Relaxed structures from a DFT study of interstitial H at the Ga core of the perfect 60° dislocation in GaAs (F-43m)

They can include metastable forms and reference structures, such as a clean host or a free molecule. Learned potentials proposed many of the starting structures, and made any amorphous part.

The defect in the dipole's cell (As288Ga288H, charge -1), relaxed in r2SCAN:
577
Lattice="18.9511 -19.7375 -0.8986 22.6495 19.7375 0.508 0 0 16.0337" pbc="T T T"
As 22.989 -3.713 -0.005
Ga 18.324 -2.878 -0.013
Ga 25.296 -2.885 -0.018
Ga 23.162 -6.176 0.127
As 16.089 -3.752 0.079
As 30.35 -3.435 0.087
As 20.664 -16.859 0.22
Ga 23.039 -16.026 0.21
As 23.194 -13.56 0.235
Ga 25.557 -12.765 0.245
As 25.604 -10.276 0.219
Ga 20.919 -9.455 0.218
As 20.857 -6.995 0.155
As 27.954 -6.918 0.176
Ga 16.259 -6.192 0.219
Ga 30.306 -5.977 0.229
Ga 16.135 -16.033 0.276
As 16.278 -13.578 0.333
Ga 18.581 -12.741 0.268
As 18.616 -10.286 0.266
Ga 27.951 -9.433 0.251
Ga 14.064 -9.476 0.389
As 14.003 -7.055 0.39
Ga 11.637 -3.017 0.413
As 11.138 -0.641 0.379
As 11.78 -10.281 0.518
Ga 32.915 -2.747 0.495
Ga 9.466 -6.369 0.623
As 7.155 -7.052 0.731
As 9.465 -3.986 0.744
As 40.472 -0.433 0.691
As 33.525 -0.311 0.725
Ga 35.938 0.449 0.696
As 36.474 2.875 0.849
Ga 5.172 -2.859 0.882
Ga 32.144 3.981 1.024
Ga 34.443 7.052 0.971
As 5.717 -0.443 1.079
Ga 8.139 0.331 1.066
Ga 1.229 0.441 1.065
As 8.828 2.743 1.135
As 32.13 6.368 1.071
As 29.914 3.105 1.152
As 11.317 6.005 1.241
Ga 27.565 7.062 1.241
Ga 29.809 10.278 1.17
Ga 11.361 3.455 1.259
Ga 13.65 6.936 1.315
As 13.651 9.457 1.257
As 27.52 9.484 1.262
Ga 25.331 13.582 1.349
Ga 25.455 3.726 1.404
As 18.404 6.156 1.404
As 25.317 6.174 1.351
Ga 20.712 6.982 1.402
As 20.667 9.444 1.381
Ga 15.998 10.279 1.353
Ga 22.972 10.276 1.357
As 23.026 12.734 1.391
As 16.059 12.765 1.36
Ga 18.427 13.561 1.41
As 25.508 16.035 1.431
As 14.442 -0.54 1.534
As 16.253 2.839 1.452
As 23.215 2.855 1.495
Ga 18.556 3.69 1.483
As 18.699 16.021 1.523
Ga 21.05 16.865 1.504
As 21.364 -0.44 1.732
As 28.287 -0.368 1.748
Ga 16.671 0.39 1.655
Ga 23.628 0.413 1.708
As 19.503 -3.716 2.012
As 26.608 -3.657 2.019
Ga 21.778 -2.884 1.967
Ga 28.975 -2.787 2.041
As 24.382 -6.977 2.143
Ga 19.685 -6.171 2.15
Ga 14.92 -2.926 2.062
Ga 30.282 0.893 2.064
Ga 19.546 -16.024 2.228
Ga 22.041 -12.735 2.239
As 22.089 -10.269 2.222
Ga 24.42 -9.452 2.212
As 17.409 -7.014 2.223
Ga 26.714 -6.136 2.156
As 17.21 -16.881 2.268
As 19.712 -13.565 2.265
As 29.117 -10.312 2.278
Ga 17.476 -9.46 2.275
As 31.472 -6.88 2.282
Ga 15.18 -12.729 2.351
As 15.193 -10.294 2.377
Ga 12.861 -6.262 2.411
As 12.74 -3.85 2.395
Ga 10.632 -9.518 2.544
Ga 33.85 -6.114 2.461
As 34.021 -3.629 2.538
As 10.605 -7.121 2.6
Ga 36.462 -2.859 2.595
As 36.986 -0.426 2.698
Ga 39.367 0.421 2.689
Ga 6.069 -6.211 2.76
Ga 8.458 -3.094 2.792
Ga 32.588 0.722 2.779
As 6.157 -3.78 2.861
Ga 35.469 3.79 2.872
As 33.179 3.083 2.988
As 35.539 6.213 2.951
As 9.05 -0.728 3.091
As 2.293 -0.419 3.062
Ga 4.665 0.435 3.085
As 5.217 2.863 3.11
Ga 7.661 3.622 3.135
Ga 30.993 7.117 3.097
Ga 28.768 3.894 3.172
As 7.764 6.114 3.155
As 28.718 6.302 3.232
Ga 10.142 6.897 3.224
As 30.959 9.518 3.153
Ga 12.487 10.331 3.243
As 12.671 2.708 3.301
As 14.878 6.129 3.344
Ga 26.393 10.293 3.285
As 26.423 12.731 3.337
Ga 13.145 0.238 3.418
As 26.604 2.901 3.417
Ga 14.989 3.643 3.413
As 21.883 6.157 3.411
Ga 17.206 6.972 3.397
Ga 24.165 6.996 3.361
As 17.176 9.448 3.367
As 24.111 9.447 3.353
Ga 19.507 10.264 3.389
As 19.569 12.729 3.414
Ga 21.901 13.56 3.408
As 19.766 2.861 3.513
Ga 22.044 3.7 3.485
As 22.127 16.016 3.496
Ga 24.453 16.885 3.461
As 17.894 -0.442 3.704
Ga 20.156 0.413 3.695
Ga 27.053 0.481 3.706
As 24.824 -0.439 3.757
As 23.006 -3.709 3.993
Ga 18.313 -2.879 3.987
Ga 25.321 -2.879 3.982
Ga 23.172 -6.172 4.129
As 16.082 -3.754 4.082
As 20.654 -16.862 4.224
Ga 23.033 -16.027 4.216
As 23.192 -13.56 4.242
As 25.604 -10.274 4.228
Ga 20.922 -9.454 4.224
As 20.864 -6.993 4.159
As 27.952 -6.918 4.192
Ga 16.254 -6.194 4.224
As 30.332 -3.435 4.16
Ga 16.128 -16.036 4.285
As 16.275 -13.581 4.34
Ga 25.556 -12.765 4.253
Ga 18.579 -12.742 4.276
As 18.618 -10.286 4.273
Ga 27.952 -9.435 4.264
Ga 30.299 -5.988 4.257
Ga 14.06 -9.48 4.395
As 14 -7.058 4.397
Ga 11.64 -3.017 4.422
As 11.14 -0.642 4.388
As 11.777 -10.289 4.523
Ga 32.875 -2.743 4.537
Ga 9.467 -6.369 4.632
As 7.156 -7.052 4.739
As 40.435 -0.436 4.687
Ga 35.922 0.444 4.714
As 9.467 -3.987 4.753
As 33.512 -0.318 4.752
Ga 5.177 -2.86 4.894
As 36.467 2.87 4.856
Ga 32.141 3.964 5.023
Ga 34.44 7.043 4.975
As 5.724 -0.444 5.087
Ga 8.145 0.332 5.075
Ga 1.208 0.439 5.066
As 8.831 2.744 5.143
As 32.129 6.354 5.075
As 29.908 3.098 5.16
As 11.317 6.006 5.249
Ga 29.808 10.278 5.179
Ga 11.362 3.456 5.267
Ga 13.652 6.931 5.326
Ga 27.566 7.056 5.259
As 13.654 9.451 5.272
As 27.521 9.48 5.274
Ga 25.455 3.727 5.421
As 18.403 6.158 5.416
As 25.315 6.175 5.363
Ga 20.712 6.981 5.413
As 20.666 9.443 5.394
Ga 15.997 10.282 5.363
Ga 22.972 10.274 5.367
As 23.024 12.731 5.403
As 16.055 12.771 5.378
Ga 18.417 13.562 5.42
Ga 25.329 13.58 5.359
As 25.515 16.031 5.447
As 14.444 -0.542 5.543
As 16.253 2.838 5.46
As 23.213 2.855 5.504
Ga 18.556 3.691 5.494
As 18.616 16.028 5.501
Ga 20.995 16.863 5.495
As 21.357 -0.44 5.737
Ga 16.673 0.389 5.663
Ga 23.619 0.415 5.721
As 28.272 -0.368 5.768
As 19.489 -3.72 6.006
As 26.581 -3.66 6.034
Ga 21.758 -2.886 5.953
Ga 14.923 -2.928 6.071
Ga 28.94 -2.787 6.098
Ga 30.274 0.884 6.073
Ga 19.542 -16.026 6.235
Ga 22.039 -12.737 6.246
As 22.086 -10.272 6.23
Ga 24.416 -9.456 6.221
As 17.405 -7.016 6.227
As 24.375 -6.981 6.15
Ga 19.681 -6.174 6.151
Ga 26.704 -6.139 6.171
As 17.206 -16.883 6.276
As 19.709 -13.567 6.272
As 29.114 -10.317 6.29
Ga 17.474 -9.462 6.28
As 31.465 -6.885 6.301
Ga 15.177 -12.73 6.358
As 15.19 -10.296 6.384
Ga 12.861 -6.264 6.419
As 12.743 -3.851 6.405
Ga 33.839 -6.109 6.481
Ga 10.631 -9.521 6.55
As 10.606 -7.123 6.608
As 33.985 -3.623 6.58
Ga 36.433 -2.86 6.615
As 36.971 -0.428 6.714
Ga 39.357 0.419 6.699
Ga 6.07 -6.211 6.769
Ga 8.462 -3.095 6.801
Ga 32.577 0.729 6.801
As 6.164 -3.781 6.871
Ga 35.466 3.789 6.88
As 33.176 3.085 6.997
As 35.537 6.212 6.958
As 9.052 -0.729 7.1
As 2.287 -0.421 7.057
Ga 4.661 0.433 7.085
As 5.214 2.861 7.115
Ga 7.66 3.62 7.141
Ga 30.992 7.111 7.102
Ga 28.778 3.869 7.199
As 7.762 6.111 7.163
As 28.722 6.284 7.246
Ga 10.14 6.894 7.232
As 30.959 9.513 7.159
As 12.671 2.707 7.309
Ga 12.483 10.325 7.255
Ga 26.393 10.295 7.294
As 26.425 12.732 7.344
Ga 13.146 0.237 7.426
As 26.603 2.894 7.432
Ga 14.991 3.64 7.422
As 14.879 6.125 7.354
As 21.883 6.155 7.42
Ga 17.203 6.979 7.408
Ga 24.164 6.997 7.372
As 24.112 9.447 7.362
As 17.169 9.46 7.382
Ga 19.502 10.27 7.397
As 19.559 12.736 7.426
Ga 21.892 13.563 7.415
As 19.766 2.858 7.521
Ga 22.043 3.698 7.496
As 22.094 16.021 7.488
Ga 24.433 16.884 7.459
As 17.894 -0.444 7.714
Ga 20.155 0.409 7.705
Ga 27.054 0.474 7.74
As 24.815 -0.436 7.763
As 22.946 -3.722 7.979
Ga 18.323 -2.88 7.997
Ga 25.233 -2.887 7.959
Ga 23.151 -6.183 8.131
As 16.088 -3.754 8.092
As 20.658 -16.862 8.228
Ga 23.034 -16.029 8.222
As 23.19 -13.563 8.249
As 25.598 -10.282 8.236
Ga 20.913 -9.46 8.23
As 20.848 -7.001 8.163
As 27.939 -6.927 8.202
Ga 16.257 -6.194 8.233
As 30.272 -3.442 8.189
Ga 16.131 -16.034 8.296
As 16.274 -13.58 8.348
Ga 25.553 -12.77 8.261
Ga 18.577 -12.744 8.283
As 18.611 -10.29 8.279
Ga 27.944 -9.443 8.276
Ga 30.285 -5.989 8.272
Ga 14.061 -9.48 8.403
As 14.002 -7.058 8.405
Ga 11.642 -3.017 8.432
As 11.141 -0.642 8.398
As 11.777 -10.289 8.531
Ga 9.469 -6.37 8.64
Ga 32.827 -2.732 8.602
As 7.158 -7.054 8.748
As 40.456 -0.439 8.68
Ga 35.927 0.451 8.74
As 9.47 -3.987 8.763
As 33.5 -0.307 8.775
Ga 5.172 -2.859 8.896
As 36.468 2.876 8.867
Ga 32.134 3.962 9.03
Ga 34.437 7.043 8.982
As 5.716 -0.444 9.092
Ga 8.139 0.33 9.081
Ga 1.219 0.438 9.065
As 32.124 6.353 9.082
As 8.828 2.741 9.15
As 29.922 3.04 9.182
Ga 29.81 10.276 9.186
Ga 11.361 3.453 9.274
As 11.316 6.001 9.257
Ga 13.652 6.928 9.333
Ga 27.565 7.06 9.263
As 13.651 9.446 9.282
As 27.522 9.482 9.281
Ga 25.454 3.729 9.43
As 18.404 6.155 9.421
As 25.315 6.176 9.371
Ga 20.712 6.982 9.42
As 20.666 9.444 9.398
Ga 15.987 10.301 9.379
Ga 22.972 10.276 9.373
As 23.026 12.733 9.405
As 16.031 12.798 9.412
Ga 18.402 13.572 9.433
Ga 25.33 13.582 9.364
As 25.508 16.034 9.443
As 16.253 2.837 9.47
As 23.214 2.853 9.514
Ga 18.556 3.688 9.501
As 18.604 16.037 9.518
Ga 20.987 16.864 9.503
As 14.444 -0.542 9.553
As 21.357 -0.442 9.749
Ga 16.673 0.388 9.673
Ga 23.618 0.411 9.732
As 28.275 -0.411 9.773
As 19.497 -3.719 10.024
As 26.433 -3.701 9.985
Ga 21.77 -2.886 9.976
Ga 14.926 -2.928 10.081
Ga 28.747 -2.902 10.084
Ga 19.549 -16.026 10.24
As 22.072 -10.283 10.237
Ga 24.398 -9.476 10.227
As 17.408 -7.013 10.237
As 24.34 -7.006 10.153
Ga 19.684 -6.173 10.163
Ga 26.657 -6.172 10.169
Ga 30.291 0.826 10.16
As 17.22 -16.878 10.282
As 19.709 -13.568 10.279
Ga 22.034 -12.745 10.253
As 29.107 -10.328 10.299
Ga 17.477 -9.458 10.29
As 31.441 -6.897 10.316
Ga 15.183 -12.723 10.366
As 15.193 -10.29 10.392
Ga 12.863 -6.264 10.428
As 12.745 -3.851 10.414
Ga 33.803 -6.059 10.523
Ga 10.633 -9.521 10.559
As 10.607 -7.123 10.617
Ga 36.413 -2.847 10.633
As 33.947 -3.555 10.673
As 37.034 -0.422 10.709
Ga 39.395 0.42 10.691
Ga 6.07 -6.211 10.776
Ga 8.459 -3.095 10.808
As 6.158 -3.78 10.876
Ga 32.635 0.738 10.857
Ga 35.473 3.804 10.888
As 33.18 3.111 11.006
As 35.54 6.225 10.965
As 9.05 -0.728 11.108
As 2.284 -0.419 11.067
Ga 4.658 0.433 11.095
As 5.211 2.859 11.123
Ga 7.657 3.617 11.149
Ga 30.992 7.112 11.11
Ga 28.78 3.876 11.188
As 7.758 6.105 11.171
As 28.721 6.289 11.246
Ga 10.137 6.889 11.239
As 30.96 9.514 11.168
As 12.67 2.707 11.318
Ga 12.477 10.325 11.259
Ga 26.393 10.297 11.3
Ga 13.145 0.237 11.435
As 26.608 2.895 11.434
Ga 14.989 3.64 11.431
As 14.877 6.126 11.364
As 21.883 6.156 11.428
Ga 17.205 6.973 11.411
Ga 24.164 6.999 11.379
As 24.111 9.449 11.369
As 17.175 9.451 11.38
Ga 19.505 10.269 11.402
As 19.568 12.734 11.423
As 26.423 12.734 11.351
Ga 21.898 13.563 11.419
As 19.767 2.858 11.53
Ga 22.044 3.699 11.504
As 22.108 16.021 11.486
Ga 24.44 16.886 11.462
As 17.895 -0.444 11.725
Ga 20.157 0.409 11.716
Ga 27.058 0.472 11.723
As 24.823 -0.443 11.774
As 22.973 -3.716 12.014
As 30.109 -3.582 11.985
Ga 18.324 -2.88 12.011
Ga 25.274 -2.892 12.004
Ga 23.159 -6.179 12.149
As 16.09 -3.753 12.103
As 20.653 -16.866 12.24
Ga 23.027 -16.039 12.233
As 25.566 -10.317 12.244
Ga 20.922 -9.452 12.242
As 20.855 -6.994 12.177
As 27.857 -7.012 12.203
Ga 16.258 -6.193 12.243
Ga 30.134 -6.021 12.222
Ga 16.183 -15.987 12.304
As 23.177 -13.577 12.259
Ga 25.536 -12.793 12.27
Ga 18.595 -12.725 12.293
As 18.621 -10.276 12.29
Ga 27.901 -9.492 12.281
As 16.297 -13.547 12.358
Ga 14.063 -9.478 12.413
As 14.003 -7.056 12.415
Ga 11.641 -3.018 12.439
As 11.139 -0.642 12.405
As 11.78 -10.285 12.541
Ga 9.468 -6.369 12.648
As 40.452 -0.433 12.7
Ga 36.115 0.578 12.728
As 7.157 -7.053 12.755
As 9.467 -3.987 12.77
Ga 33.175 -2.473 12.806
As 33.807 -0.116 12.785
Ga 5.171 -2.858 12.905
As 36.535 2.97 12.88
Ga 32.136 3.976 13.044
Ga 34.442 7.047 12.994
As 5.716 -0.443 13.101
Ga 8.139 0.331 13.09
Ga 1.214 0.436 13.08
As 32.128 6.364 13.093
As 8.827 2.743 13.16
As 29.915 3.078 13.177
Ga 29.81 10.277 13.194
H 31.744 -2.132 13.311
Ga 11.36 3.455 13.283
As 11.315 6.004 13.266
Ga 13.65 6.933 13.343
Ga 27.567 7.059 13.267
As 13.651 9.452 13.288
As 27.522 9.483 13.287
Ga 25.456 3.728 13.43
As 18.404 6.155 13.429
As 25.316 6.176 13.378
Ga 20.712 6.982 13.427
As 20.667 9.444 13.405
Ga 15.995 10.28 13.373
Ga 22.972 10.278 13.381
As 23.025 12.735 13.414
As 16.065 12.769 13.382
Ga 18.426 13.569 13.433
Ga 25.33 13.584 13.372
As 16.253 2.837 13.479
As 23.216 2.854 13.521
Ga 18.556 3.689 13.509
As 18.648 16.032 13.501
As 25.507 16.036 13.452
Ga 21.015 16.867 13.5
As 14.443 -0.542 13.561
Ga 16.673 0.388 13.682
Ga 23.625 0.411 13.738
As 21.362 -0.441 13.76
As 28.301 -0.397 13.755
As 19.5 -3.717 14.038
Ga 21.774 -2.885 13.994
Ga 28.904 -2.864 13.97
Ga 30.345 0.821 13.993
As 26.544 -3.678 14.054
Ga 14.925 -2.927 14.09
As 22.08 -10.276 14.25
Ga 24.407 -9.466 14.24
As 17.41 -7.012 14.249
As 24.356 -6.992 14.173
Ga 19.686 -6.171 14.175
Ga 26.679 -6.155 14.185
As 17.228 -16.875 14.297
Ga 19.556 -16.023 14.258
As 19.713 -13.565 14.291
Ga 22.039 -12.74 14.266
As 29.114 -10.318 14.302
Ga 17.479 -9.456 14.301
As 31.449 -6.854 14.267
Ga 15.186 -12.719 14.379
As 15.195 -10.287 14.404
Ga 12.863 -6.263 14.437
As 12.744 -3.851 14.422
Ga 33.855 -6.112 14.473
Ga 10.633 -9.52 14.569
As 10.607 -7.122 14.626
As 34.218 -3.65 14.648
Ga 36.58 -2.857 14.662
As 37.051 -0.41 14.735
Ga 39.405 0.425 14.731
Ga 6.069 -6.21 14.784
Ga 8.457 -3.094 14.816
Ga 32.653 0.751 14.77
As 6.157 -3.779 14.884
Ga 35.473 3.81 14.908
As 33.179 3.115 15.023
As 35.543 6.229 14.979
As 9.048 -0.728 15.116
As 2.287 -0.418 15.08
Ga 4.66 0.433 15.106
As 5.213 2.86 15.134
Ga 30.992 7.114 15.121
Ga 7.659 3.619 15.16
Ga 28.773 3.879 15.192
As 7.761 6.109 15.18
As 30.959 9.516 15.177
As 12.669 2.708 15.326
As 28.721 6.292 15.254
Ga 10.141 6.896 15.25
Ga 26.393 10.297 15.308
Ga 12.482 10.356 15.262
Ga 13.144 0.238 15.443
As 26.608 2.892 15.438
Ga 14.989 3.642 15.439
As 14.878 6.128 15.371
As 21.883 6.157 15.436
Ga 17.205 6.973 15.42
Ga 24.164 6.998 15.386
As 24.111 9.449 15.377
As 17.175 9.451 15.388
Ga 19.505 10.267 15.41
As 19.572 12.733 15.434
As 26.423 12.734 15.359
Ga 21.902 13.566 15.43
As 19.767 2.859 15.538
Ga 22.044 3.699 15.51
As 22.11 16.024 15.5
Ga 24.442 16.886 15.474
As 17.896 -0.443 15.733
Ga 20.158 0.411 15.724
Ga 27.073 0.469 15.709
As 24.835 -0.44 15.78
